GFN1-xTB (tight binding) gives ordered AlSb₀.₂₅P₀.₂₅As₀.₅ (space group No. 6) (+0.75% [001] uniaxial strain) an average volume per atom of 22.4 Å³ per atom.

r2SCAN predicts that ordered Hf₀.₅Ti₀.₅MoN₂ (space group No. 25) has an electronic density of states near the Fermi level (within about 0.2 eV) of 0.226 states/eV per atom.

Stillinger-Weber (force field) predicts that Hg4SSe2Te (space group P3m1) has a polycrystalline shear modulus in the Voigt-Reuss-Hill approximation of 17.26 GPa, a Young's modulus E in the Hill approximation of 46.52 GPa, an elastic stiffness coefficient c11 of 72.62 GPa, an elastic stiffness coefficient c12 of 40.02 GPa, an elastic stiffness coefficient c13 of 37.75 GPa and an elastic stiffness coefficient c33 of 82.34 GPa.

PBEsol predicts that PbCdO₂ (space group No. 123) has a density of states at the Fermi level of 0.100 states/eV per atom.

PBEsol predicts that NbWO₅ (space group No. 107) (pressurized to 1.5 GPa) has an electronic density of states near the Fermi level (within about 0.2 eV) of 0.268 states/eV per atom.

rSCAN predicts that TiRh (space group No. 129) has an electronic density of states near the Fermi level (within about 0.2 eV) of 1.108 states/eV per atom and a ⟨vF⟩ of 3.078 10⁵ m/s.

PET-MAD-S 1.6 (machine-learned potential) predicts that CaPbF₄ (space group No. 166) ((0001)-plane biaxial strain: +1%) has an average volume per atom of 15.6 Å³ per atom.

PBEsol gives Mn₃GaN (space group No. 123) ((001)-plane biaxial strain: -3%) (remark: not the ground state) a lattice strain Δd/d0 of the (001) planes of 1.460 %.

r2SCAN gives Pb₂FeSnO₆ (space group No. 123) a highest spin moment of any atom of 3.365 μ_B.

GLLB-SC gives KSrCO₃F (space group No. 187) an electron effective mass m* of 0.65 m_e.

MACE-MPA-0 (machine-learned potential) predicts that CoPt₂Ni₃ (space group No. 8) has an average volume per atom of 12.8 Å³ per atom.

HSE06@PBE predicts that ordered Ge₀.₅Si₀.₅O₂ (space group No. 65) has a calculated direct band gap of 5.373 eV.

MACE-MPA-0 (machine-learned potential) predicts that ordered Hf₀.₅Ti₀.₅NbN₂ (space group No. 10) ((001)-plane biaxial strain: +0.75%) has an average volume per atom of 10.9 Å³ per atom.

PBEsol gives CrTiNbN₃ (space group No. 164) (+1.2% [0001] uniaxial strain) a ⟨ε⊥⟩ of -0.387 %.

r2SCAN+rVV10 predicts that NbMnSi (space group No. 189) (remark: doubtful: it includes the strain energy of another functional's geometry) has a heat of formation of -0.52 eV atom⁻¹.

PBE+D3(BJ) gives W3MoS4Se4 (space group P3m1) (+2.4% uniaxial strain along [1-100], other dimensions held) an average nearest-neighbour interatomic distance of 2.463 Å, a minimum first-shell coordination distance d_min of W of 2.416 Å and a distance from tungsten to the furthest atom in its first coordination sphere of 2.549 Å.

PBE+D3 gives SnGeO₃ (space group No. 155) a harmonic average of the effective mass of holes over crystal directions of 0.520 m_e.

PBEsol gives monoclinic CuMnO₂ (+1.5% [010] uniaxial strain) (remark: doubtful) an electronic density of states near the Fermi level (within about 0.2 eV) of 0.128 states/eV per atom, a near-EF spin polarization of 75.16 % and a uniaxial stress (tension positive) of 2.499 GPa.

PBE predicts that Y₂PBrCl₂ (space group No. 47) has an electronic density of states near the Fermi level (within about 0.2 eV) of 0.252 states/eV per atom.

PBE predicts that Cs₅Sr₂As₃ (space group No. 139) ((100)-plane biaxial strain: +1.5%) has a unit cell dimension c of 27.07 Å, a theoretical density of 4.006 g/cm3, an average nearest-neighbour interatomic distance of 3.598 Å, a minimum first-shell coordination distance d_min of Cs of 3.758 Å, a distance from cesium to the furthest atom in its first coordination sphere of 4.055 Å and a lattice strain Δd/d0 of the (100) planes of -1.258 %.

optB88-vdW predicts that TiGe₂O₆ (space group No. 5) (-3% [001] uniaxial strain) (remark: doubtful) has a harmonic average of the effective mass of holes over crystal directions of 3.485 m_e.

In experiments on GaN (P63mc), the band gap is 3.36 eV (300 K, direct). SCAN gives hexagonal GaN a calculated direct band gap of 2.432 eV.

PBE predicts that AuCu₅Cl₆ (space group No. 146) has a heat of formation of -0.31 eV atom⁻¹.

MACE-MPA-0 (machine-learned potential) predicts that WIrO₄ (space group No. 47) (-1% [100] uniaxial strain) (remark: doubtful: it relaxed to a cell whose proportions differ from the given one's by over 8%) has a strain energy of 1.066 meV per atom and a uniaxial stress (tension positive) of -2.891 GPa.